Computed values

compound  symmetry  case  expt.  functional  result
krypton  No. 166  -  Kr (solid, Fm-3m): band gap 11.7 eV  r2SCAN meta-GGA  computed band gap 8.05 eV
Ti4SnC2Se  P-6m2  at 10 GPa  -  PET-OMAD-S (machine-learned potential)  volume 13.0 Å³ per atom